Crystal, Symmetry, Method, Result
Sr3BeN2O, P4/mmm, DFT (r2SCAN), lowest ω_opt(Γ) (< 0 if imaginary) 81.17 cm⁻¹
S2SeTeZn4, C2/m, DFT-LDA, heat of formation -0.45 eV atom⁻¹
CuGeInO6Si, R3, RPA@r2SCAN, "energy of mixing ΔE_mix (reference states: CuInGe2O6 and CuInSi2O6, both in space group R3) 4.184 meV/atom"
Lu2ZrN2, R-3m, r2SCAN+D3(BJ), average volume per atom 15.6 Å³ per atom
Mg2S3TeZn2, Cmmm, PBEsol+D3(BJ), D(E) averaged from about 0.2 eV below to about 0.2 eV above E_F 0.107 states/eV per atom
intermetallic ScLaPt2Al2, P-3m1, DFT (r2SCAN), heat of formation -1.15 eV atom⁻¹
MgCd2ZnO4, Pmm2, hybrid DFT (HSE06), calculated band gap E_g 1.92 eV
Sr3PbO4 (strontium lead oxide), Amm2, DFT (r2SCAN), conduction-band effective mass 0.88 m_e